## ZnCd5Te6 (P31m)
r²SCAN results
calculated smallest valence-to-conduction band gap at the same k-point: 1.252 eV

## Ge4SnSiN8 (#160), -1% (0001) biaxial strain
PBEsol results
calculated smallest valence-to-conduction band gap at the same k-point: 1.539 eV

## anatase TiO2 (#141)
HSE03 results
calculated smallest valence-to-conduction band gap at the same k-point: 3.716 eV
experiment: smallest direct gap = 3.5 eV (anatase)

## cesium rubidium platinum iodide CsRbPtI6 (#216), -1.6% (111) biaxial strain
HSE06@PBE results
calculated smallest valence-to-conduction band gap at the same k-point: 1.160 eV